| Compound | Space group | Functional | Result |
|---|---|---|---|
| L12 NbZn3 | Pm-3m | anisotropic Eliashberg theory in PBEsol | superconducting critical temperature T_c (anisotropic Migdal–Eliashberg) 0.0 K |
| As2 K2 O6 Ti1 | R-3m | DFT (r2SCAN) | cell volume per atom 14.7 A^3/atom |